DFT results

crystal  case  functional  remark  result
fluorine-functionalized amorphous HfO2 at a coverage of 6.7 F/nm²  bis(cyclopentadienyl)ruthenium adsorbed, 1.19 nm² slab cell, gas phase at 10 Pa  transition-state theory on rev-vdW-DF2//r²SCAN+rVV10  not checked against measurements; one patch of a glass that a learned potential made; the slab has a lower form  log10 of the equilibrium fractional coverage by the intact molecule, ignoring reactions (250 °C) -5.5
clean Cu(111)  (ethylcyclopentadienyl)(pyrrolyl)ruthenium adsorbed on a full inhibitor layer of aniline (bound by aniline → C6H6N* + ½ H2; 5.4 per nm²), 1.48 nm² supercell  r²SCAN+rVV10  not checked against measurements  molecular adsorption energy (negative if bound) -0.52 eV
clean W(110)  reaction [C4H10Si]H* + HfCl4 → [C4H10Si]HfCl3* + HCl at a full inhibitor layer of butylsilane (bound by SiH3(nBu) → SiC4H11* + ½ H2; 4.7 per nm²), less one molecule per cell,, 1.48 nm² slab cell, gas phase at 10 Pa  transition-state theory on optB88-vdW//r²SCAN+rVV10  not checked against measurements; from a constrained structure, not a true saddle; the reference layer relaxed to a lower form; the top may be a constrained point on the way into the layer; with estimated vibrations  log10 of the net rate per site in s⁻¹, ignoring competing reactions (150 °C) 0.9; log10 of the net rate per site in s⁻¹, ignoring competing reactions (250 °C) 0.8; log10 of the net rate per site in s⁻¹, ignoring competing reactions (350 °C) 0.6
amorphous SiO2 surface with an OH density of 4.1 nm⁻²  reaction O-H* + Mn(iPr-amd)2 → O-Mn(iPr-amd)* + HiPr-amd (Mn(iPr-amd)2 = bis(N,N'-diisopropylacetamidinato)manganese), 1.45 nm² slab cell, gas phase at 10 Pa  transition-state theory on ωB97M-V//r²SCAN+rVV10  r2SCAN+rVV10 missed its lab check on sticking probabilities; an upper limit; no saddle was found; one patch of a glass that a learned potential made; the slab has a lower form  log10 of the net rate per site in s⁻¹, ignoring competing reactions (150 °C) 4.1; log10 of the net rate per site in s⁻¹, ignoring competing reactions (250 °C) 4.1; log10 of the net rate per site in s⁻¹, ignoring competing reactions (350 °C) 4.1; log10 of the net rate per site in s⁻¹, ignoring competing reactions (450 °C) 4.0
pristine TiN(100)  reaction Ru(acac)2(CO)2 → C12H13O6Ru* + H* (by C-H scission, with the H going to the surface's N; Ru(acac)2(CO)2 = bis(acetylacetonato)dicarbonylruthenium) at a full inhibitor layer of bis(dimethylamino)dimethylsilane (bound by SiMe2(NMe2)2 → SiC4H12N* + C2H6N*; 1.1 per nm²), less one molecule per cell,, 1.78 nm² supercell  r²SCAN+rVV10  not checked against measurements  transition-state energy (relative to the separated reactants) -3.12 eV; activation barrier (from the adsorbed state) 1.15 eV; shift of the transition-state energy by the inhibitor (inhibited less uninhibited surface, each at its best site) -0.87 eV; reaction energy (from the separated reactants to the adsorbed products) -3.33 eV
amorphous Si2N2O with surface coverages of 1.7 nm⁻² for NH2, 3.4 nm⁻² for OH and 3.4 nm⁻² for NH  reaction O-[C3H9Si]* + Hf(NMe2)4 → O-Hf(NMe2)3* + [C3H9Si]NMe2 (Hf(NMe2)4 = tetrakis(dimethylamido)hafnium) at a full inhibitor layer of (dimethylamino)trimethylsilane (bound by SiMe3(NMe2) + H* → SiC3H9* + C2H7N; 2.5 per nm²), less one molecule per cell,, 1.18 nm² supercell  optB88-vdW//r²SCAN+rVV10  not checked against measurements; from a constrained structure, not a true saddle; its edge-sharing tetrahedra may be unusually reactive; one patch of a glass that a learned potential made; the slab has a lower form  transition-state energy (relative to the separated reactants) 1.46 eV; activation barrier (from the adsorbed state) 2.59 eV
bare Ru(0001) vs. a-Al2O3 (7.2 OH/nm²)  initial uptake of (benzene)(1,3-cyclohexadiene)ruthenium with no inhibitor, P_prec = 10 Pa  transition-state theory on optB88-vdW//r²SCAN+rVV10 (no better than guessing on published processes)  r2SCAN+rVV10 missed its lab check on sticking probabilities; first steps on ideal surfaces, not a film's selectivity; one patch of a glass that a learned potential made; the slab has a lower form; this approach missed its lab check on selectivity; uptake on Al2O3 may be too low; uptake on Ru(0001) may be too high  log10 of the uptake rate on Ru(0001) over that on Al2O3 (150 °C) 5.3
clean Mo(110)  reaction [C6H13S]* + MoO2Cl2 → Cl* + [C6H13S]MoO2Cl* at a full inhibitor layer of hexanethiol (bound by HexSH → C6H13S* + ½ H2; 5.9 per nm²), less one molecule per cell,, 1.54 nm² supercell  r²SCAN+rVV10  the reference layer relaxed to a lower form  reacting Mo-S distance at the transition state 3.36 Å; reacting Mo-Cl distance at the transition state (shorter of two) 2.48 Å; reacting Mo-Cl distance at the transition state (longer of two) 3.07 Å
bare CoSi2(111), ending in a Si-Co-Si trilayer  reaction Hf(NMe2)4 → Hf(NMe2)3* + NMe2* (Hf(NMe2)4 = tetrakis(dimethylamido)hafnium) at a full inhibitor layer of aniline (bound by aniline → C6H6N* + H*; 3.6 per nm²), less one molecule per cell,, 1.10 nm² cell, gas at 10 Pa  transition-state theory on r²SCAN+rVV10  not checked against measurements; from a constrained structure, not a true saddle; with estimated vibrations  log10 of the prefactor of the reaction from the adsorbed state in s⁻¹ (250 °C) 7.4; log10 of the rate constant of the reaction from the adsorbed state in s⁻¹ (250 °C) -16.5
H-terminated 4H-SiC(0001) (one H per surface Si atom)  reaction Si-H* + Ru(PhEt)(Et-chd) → Si-Ru(Et-chd)(PhEt·H)* (Ru(PhEt)(Et-chd) = (1-ethyl-1,4-cyclohexadiene)(ethylbenzene)ruthenium), 0.98 nm² slab cell, gas phase at 10 Pa  transition-state theory on rev-vdW-DF2//r²SCAN+rVV10  this method missed its lab check on sticking probabilities; a higher saddle may lie on the way; a lower path may exist; crowded by its periodic images; on the hexagonally stacked one of this polytype's two terraces; with estimated vibrations  log10 of the rate constant of the reaction from the adsorbed state in s⁻¹ (250 °C) -10.3
amorphous Si3N4 with 4.3 F and 4.3 NH per nm²  reaction N-H* + RuCp2 → N-Ru(C5H5)* + CpH (RuCp2 = bis(cyclopentadienyl)ruthenium), 1.16 nm² cell, gas at 10 Pa  transition-state theory on rev-vdW-DF2//r²SCAN+rVV10  this method missed its lab check on sticking probabilities; a higher saddle may lie on the way; its edge-sharing tetrahedra may be unusually reactive; one patch of a glass that a learned potential made; the product can fall back, so it assumes a further step that takes 1 s; the slab has a lower form  log10 of the net rate per site in s⁻¹, ignoring competing reactions (150 °C) -23.3; log10 of the net rate per site in s⁻¹, ignoring competing reactions (250 °C) -18.0; log10 of the net rate per site in s⁻¹, ignoring competing reactions (350 °C) -14.5; log10 of the net rate per site in s⁻¹, ignoring competing reactions (450 °C) -12.2
distorted cubic TaN(100), bare  reaction Hf(NEtMe)4 → C12H31HfN4* + H* (by C-H scission, with the H going to the surface's N; Hf(NEtMe)4 = tetrakis(ethylmethylamido)hafnium), 1.54 nm² supercell  r²SCAN+rVV10  not checked against measurements; a structure isn't fully relaxed; the ideal slab's distortion is peculiar to this cell  reaction energy (from the separated reactants to the adsorbed products, with the surface annealed) -4.38 eV
bare Co(0001)  reaction Ru(EtCp)(dmpd) → Ru(EtCp)* + dmpd* (Ru(EtCp)(dmpd) = (2,4-dimethylpentadienyl)(ethylcyclopentadienyl)ruthenium), 0.84 nm² cell  rev-vdW-DF2//r²SCAN+rVV10  r2SCAN+rVV10 missed its lab check on barriers; a lower, reacted state exists; crowded by its periodic images  activation barrier (from the adsorbed state) 0.58 eV
amorphous RuO2 film on Ru(0001) bearing 3.8 OH/nm² (model of the native oxide on Ru)  reaction O-H* + Ru(EtCp)2 → O-Ru(EtCp)* + EtCpH (Ru(EtCp)2 = bis(ethylcyclopentadienyl)ruthenium) at a full inhibitor layer of acetic acid (bound by AcOH + OH* → C2H3O2* + H2O; 3.8 per nm²), less one molecule per cell,, 1.57 nm² slab cell, gas phase at 10 Pa  transition-state theory on r²SCAN+rVV10  not checked against measurements; one patch of a glass that a learned potential made; the reference layer relaxed to a lower form; with estimated vibrations  log10 of the net rate per site in s⁻¹, ignoring competing reactions (150 °C) -14.9; log10 of the net rate per site in s⁻¹, ignoring competing reactions (250 °C) -12.4; log10 of the net rate per site in s⁻¹, ignoring competing reactions (350 °C) -10.6
hydrogen-terminated silicon (110) surface with one H atom on each topmost Si  reaction Si-H* + MoOCl4 → Si-Cl* + MoHOCl3, 1.25 nm² supercell  HSE06-D3(BJ)//r²SCAN+rVV10  not checked against measurements  reaction energy (from the separated reactants to the separated products) -0.41 eV
clean Ru(0001)  reaction Ru(EtCp)2 → C14H17Ru* + H* (by C-H scission; Ru(EtCp)2 = bis(ethylcyclopentadienyl)ruthenium) at a full inhibitor layer of FC6H4NH2 (bound by FC6H4NH2 → C6H5NF* + ½ H2; 2.5 per nm²), less one molecule per cell,, 1.57 nm² supercell  r²SCAN+rVV10  -  reacting C-H distance at the transition state 1.53 Å; reacting H-Ru distance at the transition state 1.69 Å; reacting C-Ru distance at the transition state 3.25 Å
bare NiSi(010) surface, indexed in Pnma with b as the shortest axis  reaction Hf(NEtMe)4 → C12H31HfN4* + H* (by C-H scission; Hf(NEtMe)4 = tetrakis(ethylmethylamido)hafnium), 2.26 nm² supercell  r²SCAN+rVV10  the slab has a lower form  C-H distance at the transition state (a bond that the reaction breaks) 1.63 Å; lower bound on the transition state's imaginary frequency 906 cm-1
fluorine-functionalized amorphous Al2O3 at a coverage of 7.2 F/nm²  reaction RuCp2 → Ru(C5H5)* + C5H5* (RuCp2 = bis(cyclopentadienyl)ruthenium), 1.11 nm² supercell  r²SCAN+rVV10  not checked against measurements; a structure isn't fully relaxed; one patch of a glass that a learned potential made; the slab has a lower form  reaction energy (from the separated reactants to the adsorbed products) 1.77 eV
bare Mo(110) vs. a-HfO2 (6.7 OH/nm²)  initial uptake of MoOCl4 with no inhibitor, P_prec = 10 Pa  transition-state theory on optB88-vdW//r²SCAN+rVV10 (no better than guessing on published processes)  r2SCAN+rVV10 missed its lab check on sticking probabilities; first steps on ideal surfaces, not a film's selectivity; one patch of a glass that a learned potential made; this approach missed its lab check on selectivity; uptake on HfO2 may be too low; uptake on Mo(110) may be too high  log10 of the uptake rate on Mo(110) over that on HfO2 (250 °C) 1.0; log10 of the uptake rate on Mo(110) over that on HfO2 (400 °C) 2.0
bare Pt(111)  reaction [C5H4N]* + Hf(NMe2)4 → NMe2* + [C5H4N]Hf(NMe2)3* (Hf(NMe2)4 = tetrakis(dimethylamido)hafnium) at a full inhibitor layer of pyridine (bound by pyridine → C5H4N* + ½ H2; 4.2 per nm²), 1.67 nm² cell, gas at 10 Pa  transition-state theory on optB88-vdW//r²SCAN+rVV10  not checked against measurements; from a constrained structure, not a true saddle; with estimated vibrations  log10 of the rate constant of the reaction from the adsorbed state in s⁻¹ (250 °C) -27.1
amorphous MoO3, OH coverage 4.1 nm⁻² (native MoOx model)  reaction Ru(EtCp)2 → C14H17Ru* + H* (by C-H scission; Ru(EtCp)2 = bis(ethylcyclopentadienyl)ruthenium) at a full inhibitor layer of pyridine (bound by pyridine → C5H4N* + H*; 2.0 per nm²), less one molecule per cell,, 1.46 nm² supercell  HSE06-D3(BJ)//r²SCAN+rVV10  not checked against measurements; an unconfirmed saddle; its electronic state is in doubt; one patch of a glass that a learned potential made  transition-state energy (relative to the separated reactants) 1.33 eV; activation barrier (from the adsorbed state) 2.30 eV; shift of the transition-state energy by the inhibitor (inhibited less uninhibited surface, each at its best site) 1.34 eV
Cu2O(100) with 5.6 bridging OH per 100 Å² (model for the native oxide on copper)  reaction O-H* + hexyne → O-(hexyne·H)* (with one of the surface's O pulled off it and onto the C; hexyne = 3-hexyne), 1.43 nm² supercell  optB88-vdW//r²SCAN+rVV10  r2SCAN+rVV10 missed its lab check on barriers; a lower path may exist  activation barrier (from the adsorbed state) 1.41 eV; transition-state energy (relative to the separated reactants) 0.60 eV
pristine TiC(100)  bis(ethylcyclopentadienyl)ruthenium adsorbed on a full inhibitor layer of butanethiol (bound by BuSH → C4H9S* + H*; 2.5 per nm²), 1.21 nm² slab cell, gas phase at 10 Pa  transition-state theory on rev-vdW-DF2//r²SCAN+rVV10  not checked against measurements; with estimated vibrations  log10 of the equilibrium fractional coverage by the intact molecule, ignoring reactions (250 °C) -6.3
clean Rh(111)  tetrakis(dimethylamido)hafnium adsorbed, 0.99 nm² supercell  transition-state theory on r²SCAN+rVV10  crowded by its periodic images; r2SCAN+rVV10's magnetism here may be an artefact  Arrhenius activation energy of molecular desorption (250 °C) 4.03 eV; log10 of the prefactor of molecular desorption in s⁻¹ (250 °C) 23.6; log10 of the rate constant of molecular desorption in s⁻¹ (150 °C) -24.4; log10 of the rate constant of molecular desorption in s⁻¹ (250 °C) -15.2; log10 of the rate constant of molecular desorption in s⁻¹ (350 °C) -9.0; log10 of the rate constant of molecular desorption in s⁻¹ (450 °C) -4.5